Simulation summary

| formula | symmetry | system | functional | result |
|---|---|---|---|---|
| IrPd2Zn8 | Immm | - | r2SCAN | ΔE$_{f}$ -0.3 eV/atom |
| Sn$_{2}$Li$_{4}$Na$_{3}$ | P$\bar{3}$m1, trigonal | Mössbauer hyperfine parameters of 119Sn | r2SCAN | δ$_{IS}$ (Sn, rel. to CaSnO$_{3}$ or SnO$_{2}$) 1.90 mm/s; Mössbauer quadrupole splitting of tin 0.05 mm/s; tin electric field gradient (V$_{zz}$) -0.60 ×10²¹ V/m²; tin electric field gradient (EFG) asymmetry parameter 0.00 |
| Ag6TaVSe8 | P-4m2 | - | r2SCAN+rVV10 | calculated bandgap energy 0.9 eV |
| Y$_{2}$SrGe$_{2}$ | P4/mbm, tetragonal | - | r2SCAN | free-carrier plasma energy without interband screening 1.77 eV; minimum unscreened plasma energy over polarizations 1.71 eV; lowest plasmon energy 13.60 eV; solar absorptance α$_{s}$ (opaque) 54 %; fraction of daylight transmitted by a 10-nm-thick film 29 %; bandwidth of hyperbolic dispersion 0.00 eV |